- monoclinic GaPSe2S2 [C2]: the Bethe-Salpeter equation for an X-ray absorption spectrum (on r2SCAN's bands) BSE absorption cross-section at the first S K-edge peak 0.32 Mb
- orthorhombic Ag2HgSI2 [Cmc2_1]: the Bethe-Salpeter equation for an X-ray absorption spectrum (on r2SCAN's bands) BSE absorption cross-section at the first S K-edge peak 0.42 Mb